Task: estimate the SCAN0 result for K₃La₃S₃Te₂Se [Cm, no. 8] (remark: doubtful: it includes the strain energy of another functional's geometry).
Answer: energy of mixing from KLaSSe and KLaSTe in the R3m structure 3.970 meV/atom